{"compound": "Mg at the Σ9 (221)[1-10] symmetric tilt boundary in body-centred cubic Mo", "system": "substituted for Mo, areal solute concentration 1.12 atoms/nm²", "method": "r²SCAN", "minimum Mg-Mo distance [Å]": 2.82, "magnesium solute charge by Bader partitioning [e]": 1.57, "segregation-induced normal expansion of the grain boundary, relative to the undecorated boundary [Å]": 0.03}